DFT results

Within r²SCAN+rVV10, the reaction Ti-O + NH3 → Ti-NH2 + H-O of one molecule with one Ti-O bond in amorphous SrTiO3 (at one 1.83 Å bond picked as typical, with the attacked Ti bonded to 5 O, and the leaving O to 2 Ti and 2 Sr at angles of 90°, 94° and 129° to the bond, with the molecule beside it, before it reacts) (remark: a learned potential made the glass; other bonds change too) is found to have a r(Ti_attacked–O_leaving) of 1.89 Å, a distance between the attacked Ti and the N of the molecule of 3.20 Å, a separation of the migrating hydrogen from the molecule-derived nitrogen of 1.02 Å and a distance between the leaving-group oxygen and the transferring hydrogen of 4.07 Å.